DFT results

LiI(111)/InP(111)A heterostructure, coincidence cell 4 by r²SCAN+rVV10 with HSE06 band edges => valence offset (film less substrate) -0.872 eV, conduction offset (film less substrate) 2.71 eV